Calculated properties

| Crystal | Symmetry | Method | Result |
|---|---|---|---|
| MnPbCl5 | C2/c | r2SCAN+U+rVV10 | me* at 11° from [10−1] 6.1 mₑ; electron mass parallel to the b-axis 7.1 mₑ; me* at 7° from [101] 33 mₑ |
| Mg2SrCs3H9 | P-3m1 | DFT (r2SCAN) | electron effective mass in the ab plane 0.38 mₑ; me* along c 0.40 mₑ |